DFT results

Formula & Symmetry & Method & Energy of mixing from BSb and BP in the F-43m structure [meV/atom] \\
\hline
B$_2$SbP & P$\bar{4}$m2 & PBE & 142.4 \\
B4SbP3 & P-43m & PET-OMAD-S+D3(BJ) (machine-learned potential) & 97.07 \\